| formula | symmetry | case | method | remark | highest phonon wavenumber at q = 0 (without LO–TO splitting) [cm⁻¹] |
|---|---|---|---|---|---|
| Cu2Bi2O2SSe | P4mm, #99 | under uniaxial strain of +2.4% in the [001] direction | MACE-MPA-0+D3(BJ) (machine-learned potential) | without LO-TO splitting | 420 |
| SrNiTeO6 | P312, #149 | under biaxial strain of +2.4% in the (0001) plane | PBEsol | without LO-TO splitting | 661 |
| ordered K0.5Na0.5CuSe | P-3m1, #164 | under biaxial strain of -3% in the (0001) plane | PET-OMAD-S+D3(BJ) (machine-learned potential) | without LO-TO splitting | 276 |
| Ba2SH2 | P-3m1, #164 | - | SevenNet-0 (machine-learned potential) | without LO-TO splitting | 743 |
| RaAu2I6 | I4/mmm, #139 | - | PET-MAD-S 1.6 (machine-learned potential) | without LO-TO splitting | 180 |
| MgZnPoTe | Cc | - | r2SCAN | without LO-TO splitting | 254 |
| NaSbSe2 | R-3m, #166 | under biaxial strain of -0.75% in the (11-20) plane | PET-OMat-S (machine-learned potential) | without LO-TO splitting | 183 |
| Cs2OsO2F4 | C2/m, #12 | - | PBEsol | without LO-TO splitting | 927 |
| LaGa4 | I4/mmm | - | MACE-MPA-0 (machine-learned potential) | without LO-TO splitting | 220 |
| ZnSnSeO6 | P312, #149 | - | PBEsol | without LO-TO splitting | 639 |
| Bi2S2Se | Immm, #71 | - | r²SCAN+D4 | without LO-TO splitting | 216 |
| Ti2MoSb | P4/mmm, #123 | - | optB88-vdW | without LO-TO splitting | 262 |
| Sn9C | R3m | - | r2SCAN | without LO-TO splitting | 523 |
| DyPdBi | F-43m, #216 | - | PET-OMat-S (machine-learned potential) | not the ground state; without LO-TO splitting | 134 |
| ZnN | F-43m, #216 | - | HSE06 | without LO-TO splitting | 380 |
| SrZnO2 (strontium zinc oxide) | R-3m, #166 | +2% equibiaxial strain in (10-10), other strain components zero | PBEsol | without LO-TO splitting | 727 |
| YScGa2N4 | P4/mmm, #123 | cell parameters taken from YScIn2N4 | HSE06 | without LO-TO splitting | 533 |
| ordered Hg0.4Zn0.6Se0.8Te0.2 | R3m, #160 | under biaxial strain of +0.5% in the (0001) plane | PBEsol | without LO-TO splitting | 224 |
| SrZrSO6 | P312, #149 | - | r²SCAN+D3(BJ)-ATM | without LO-TO splitting | 757 |
| monoclinic lanthanum disulfide | - | - | PBEsol | without LO-TO splitting | 383 |
| IrGe2 | P6/mmm, #191 | - | PBEsol | without LO-TO splitting | 189 |
| ordered Zr0.5Ti0.5Te2Br2 | C2, #5 | - | r²SCAN+D3(BJ) | without LO-TO splitting | 256 |
| CaHgNi4 | F-43m, #216 | - | r2SCAN | doubtful: the cells may be in different spin or electronic states, so their differences needn't come from the stated change; without LO-TO splitting | 274 |
| Na2CaPbBr6 | R3, #146 | - | LC-ωPBE+SOC | without LO-TO splitting | 187 |
| LaY2In | P4/mmm, #123 | - | PBEsol | without LO-TO splitting | 144 |
| Mg2YAg | F-43m, #216 | - | PBEsol | without LO-TO splitting | 250 |
| Ga3AlP2Sb2 | R3m | +1.2% uniaxial strain along [11-20] | PET-OMAD-S (machine-learned potential) | without LO-TO splitting | 413 |
| CoPt4Ni | P4/mmm, #123 | under uniaxial strain of +0.75% in the [100] direction | r2SCAN | without LO-TO splitting | 249 |
| Zn5STe4 | Imm2 | - | PET-OMAD-S (machine-learned potential) | without LO-TO splitting | 294 |
| NbOCl2Br | C2/m, #12 | under an applied pressure of 4 GPa | r²SCAN+D3(BJ) | without LO-TO splitting | 423 |
| ordered GaP0.8Sb0.2 | Imm2, #44 | - | r2SCAN | without LO-TO splitting | 381 |
| rock-salt TiC | Fm-3m | - | LDA | without LO-TO splitting | 553 |